Calculations on the reaction Si3H8(g) → SiH(SiH3)2* + H* (dissociative adsorption) at the two atoms of the upper terrace's last dimer (bare Si and bare Si) on bare Si(001)-(2×1) surface with rebonded SB steps (lateral cell area of 4.73 nm²) with r2SCAN+rVV10 (remark: the steps were kept buckled, though a level form with spins is lower in some methods) yield a length of the newly formed Si-Si bond in the product of 2.35 Å and a H–Si distance for the bond formed in the reaction, in the product of 1.49 Å.